Computed values

aqueous [Sr(NH2OH)(H2O)7]²⁺, dodecahedral, singlet, ligand bound by 1 amine N, protonated at O on N; ligand, in any protonation state: hydroxylamine by B3LYP-D4/C-PCM with no outer waters → Sr–N_amine bond distance 2.768 Å, min. Sr–water bond length 2.598 Å, longest Sr–water bond distance 2.676 Å